We ran PBEsol ΔSCF on r²SCAN+rVV10 geometries on a C atom (bonded to 3 H and C; one of 6 alike) of intact adsorbed SiH2(NHtBu)2 on dehydrated amorphous SiO2 with strained, exposed Si sites and 1.4 free OH/nm² (coverage 0.69 per nm²) (remark: not checked against measurements; one small patch, and a learned potential made the glass; the surface is metastable, as it has a lower form) and found that its core-level C 1s binding-energy shift (relative to C bonded to 3 H and C in gaseous SiH2(NHtBu)2) is 0.59 eV.

We ran HSE06 ΔSCF on r²SCAN+rVV10 geometries on a C atom (bonded to H and 2 C, and to Hf of the surface) of intact adsorbed MgCp2 on fluorinated monoclinic HfO2(-111) surface (18.3 F/nm²) (coverage 0.76 per nm²) (remark: not checked against measurements; the surface is metastable, as it has a lower form; partly dissociated, with a bond stretched by over 18%; a bond of the surface opens) and found that its C 1s BE shift from Cp2Mg vapor (reference atom: C bonded to H, 2 C and Mg) is 1.35 eV.